Task: estimate the r²SCAN+rVV10 result for the Ag(111)/ZrO2(001) (tetragonal zirconia type) interface (remark: this method failed a lab check: a work of adhesion's change between two substrates).
Answer: work of separation 0.63 J m-2, Wad (capped at 2γ_metal) 0.63 J m-2 and contact angle (CA) 119 deg
Experiment gives Ag on ZrO2 a work of adhesion of 0.43 J/m² (liquid metal).